DFT results

S2 Sn1 Y1 (R-3m, rhombohedral) was studied in r²SCAN+rVV10, where its V/N equals 27 Å³ per atom.
Within DFT (r2SCAN), Hg3V2O6 (C2/m) is found to have a formation energy per atom of -1.7 eV atom⁻¹.